The (101̄0) facet of layered hexagonal AlN in P6₃/mmc (5.7 Å slab) was studied in revPBE+D3, where its conduction band minimum below the vacuum level equals 3.05 eV. In the lab, AlN (P63mc) shows an electron affinity of 1.9 eV.

Within PBE, the (11-20) surface of MnZnOTe in P3m1 (3.9 Å film) is found to have a conduction band minimum below the vacuum level of 3.42 eV.